Computed values

| compound | symmetry | case | measured | theory | remark | result |
|---|---|---|---|---|---|---|
| Sc8Fe3RuPd4 | I4/mmm | +1% strain along [001], no Poisson relaxation | - | DFT-PBEsol | - | D(E) averaged from about 0.4 eV below to about 0.4 eV above E_F 0.488 states/eV per atom; strain energy E_s 1.018 meV per atom; uniaxial tensile stress (negative in compression) 2.091 GPa |
| PtCo2Ge4 | R-3m | - | - | MACE-MPA-0 (machine-learned potential) | - | enthalpy of formation -0.27 eV atom⁻¹ |
| Pb2NiF6 | P-3m1 | - | - | rMGGAC | - | magnetic moment per atom 0.22 μB/atom |
| K4AuI2Cl | Cmmm | - | - | DFT-r2SCAN | - | atomic volume 39.9 A^3/atom |
| WSnPt2S8 | C2/m | - | - | PET-OMat-S (machine-learned potential) | without LO-TO splitting | highest phonon wavenumber at q = 0 (without LO–TO splitting) 332 cm⁻¹ |
| Nb3CoNi2Si3 | P3m1 | +1% biaxial strain parallel to (0001), zero out-of-plane strain | - | DFT-PBEsol | - | strain energy E_s 3.242 meV per atom; average in-plane normal stress (+ tensile, − compressive) 3.808 GPa |
| Fe2AgGa3 | P4/mmm | magnetic ordering: ferromagnetic | - | PBEsol+SOC | - | D(E) averaged from about 0.4 eV below to about 0.4 eV above E_F 0.810 states/eV per atom; largest local magnetic moment (spin contribution) 0.427 μB; largest orbital moment magnitude on any atom 0.031 μB |
| L12 TaCo3 | - | -3% [111] uniaxial strain | unstrained TaCo3 (α, Cu3Au type, Pm-3m): a = 3.647 Å (metastable phase, X-ray diffraction), density 12.25 g/cm³ (X-ray density, metastable phase, X-ray diffraction) | DFT-r2SCAN | - | unit cell dimension a 3.584 Å; mass density 12.91 g/cm^3; average nearest-neighbor distance ⟨d_NN⟩ 2.503 Å; d_min(Ta–first shell) 2.503 Å; largest Ta–ligand distance in the first coordination shell 2.566 Å; average Poisson strain 0.715 % |
| Ti7Cr | I4/mmm | - | - | DFT-PBEsol | - | D(E) averaged from about 0.2 eV below to about 0.2 eV above E_F 1.766 states/eV per atom |
| C4H11NO2Te | Pmn21 | - | - | PBE0-1/3+SOC | - | computed lowest direct bandgap 5.522 eV |
| Pb2MgZn3S6 | Pm | - | - | GLLB-SC | - | hole eff. mass (directional harmonic avg.) 0.720 m_e |
| Fe2CoMn3 | P2/m | -1% biaxial strain in the (010) plane | - | DFT-PBEsol | - | largest Co–ligand distance in the first coordination shell 2.436 Å; ε_⊥ (normal to the (010) plane) 0.510 % |